| Compound | System | Theory | Remark | Result |
|---|---|---|---|---|
| monoclinic hafnia | As atom occupying a Hf lattice site (As_Hf), net magnetization 1 μB (q = 0), 0 μB (q = -1) | DFT (r2SCAN) | one charge is never the lowest (negative U) | mass-weighted displacement ΔQ between the charge states (0/-1) 2.06 amu^½ Å; largest displacement of an atom between the charge states (0/-1) 0.20 Å |
| gas-phase dissociative ionization e⁻ + GeCl2(OtBu) → GeCl2 + OtBu⁺ (rearranged) + 2 e⁻ | - | r2SCAN-D4//ωB97X-D3(BJ) | not checked against measurements | thermochemical threshold energy at 0 K 7.72 eV |
| antipolar o-ZrO2 (Pbca) | epitaxially strained to the (111) plane of the polar phase at -2% biaxial strain, in its own lowest-energy orientation | r2SCAN+rVV10 | - | mean Bader charge of Zr 2.69 e; mean Bader charge of O -1.34 e |
| isolated Sc atom on substrate-free 1H-NbS2 single layer with a through-thickness S divacancy, one S atom missing from each face at the same lateral site | - | RPBE on rev-vdW-DF2 geometries | not checked against measurements; a trap on the path costs more to leave | barrier to pass through the sheet from where it lands 1.84 eV |